Computed values

At the PBEsol level, PbGe3 (P3m1) (on the lattice of SnGe3) shows a near-Fermi-level density of states (DOS, window half-width ≈ 0.2 eV) of 0.145 states/eV per atom.
According to vdW-DF-cx, Ag3Hg (Pm-3m, #221) has a V/N of 18 Å³/atom.